First-principles data

Crystal & Symmetry & Theory & Result \\
\hline
Cs2KCmI6 & Fm-3m & r2SCAN+rVV10 shifted to the HSE06 gap & onset of direct absorption at 10 per μm 5.18 eV; direct absorption at 589 nm 0.00 per μm; efficiency of an ideal solar cell 0.5 μm thick by direct absorption 0.0 % \\
Rb2LiMoF6 & Fm-3m & r2SCAN+U shifted to the HSE06 gap & onset of direct absorption at 10 per μm 7.75 eV; direct absorption at 589 nm 0.00 per μm; efficiency of an ideal solar cell 0.5 μm thick by direct absorption 0.0 % \\
La$_3$Ga$_5$O$_{12}$ & Ia-3d, cubic & r2SCAN shifted to the HSE06 gap & onset of direct absorption at 10 per μm 6.20 eV; direct absorption at 589 nm 0.00 per μm; efficiency of an ideal solar cell 0.5 μm thick by direct absorption 0.0 % \\
NaPaF$_6$ & Fm-3m, cubic & r2SCAN shifted to the HSE06 gap with spin–orbit coupling & onset of direct absorption at 10 per μm 7.98 eV; direct absorption at 589 nm 0.00 per μm; efficiency of an ideal solar cell 0.5 μm thick by direct absorption 0.0 % \\
ordered Hf$_{0.5}$Ti$_{0.5}$F$_3$ & R-3m, rhombohedral & r2SCAN+U shifted to the HSE06 gap & onset of direct absorption at 10 per μm 3.24 eV; direct absorption at 589 nm 0.00 per μm; efficiency of an ideal solar cell 0.5 μm thick by direct absorption 5.2 % \\
FeCl2F2 & Cmmm & r2SCAN+U+rVV10 shifted to the HSE06 gap & onset of direct absorption at 10 per μm 1.82 eV; efficiency of an ideal solar cell 0.5 μm thick by direct absorption 26.1 % \\
Sr$_3$LaCr$_2$O$_8$ & Amm2, orthorhombic & r2SCAN+U shifted to the HSE06 gap & onset of direct absorption at 10 per μm 1.98 eV; efficiency of an ideal solar cell 0.5 μm thick by direct absorption 19.1 % \\
Fr2LuInI6 & Fm-3m & r2SCAN+rVV10 shifted to the HSE06 gap & onset of direct absorption at 10 per μm 4.01 eV; direct absorption at 589 nm 0.00 per μm; efficiency of an ideal solar cell 0.5 μm thick by direct absorption 3.7 % \\
Tl$_3$AgI$_5$ & P-62c, hexagonal & r2SCAN+rVV10 shifted to the HSE06 gap & onset of direct absorption at 10 per μm 1.75 eV; efficiency of an ideal solar cell 0.5 μm thick by direct absorption 25.3 % \\
Na$_3$SbO$_3$ & I-43m, cubic & r2SCAN shifted to the HSE06 gap & onset of direct absorption at 10 per μm 4.12 eV; direct absorption at 589 nm 0.00 per μm; efficiency of an ideal solar cell 0.5 μm thick by direct absorption 0.0 % \\
Ag3BiF7 & Cm & r2SCAN shifted to the HSE06 gap & onset of direct absorption at 10 per μm 0.78 eV; efficiency of an ideal solar cell 0.5 μm thick by direct absorption 23.9 % \\
RhF$_3$ & Fd-3m, cubic & r2SCAN shifted to the HSE06 gap & onset of direct absorption at 10 per μm 3.96 eV; direct absorption at 589 nm 0.00 per μm; efficiency of an ideal solar cell 0.5 μm thick by direct absorption 2.3 % \\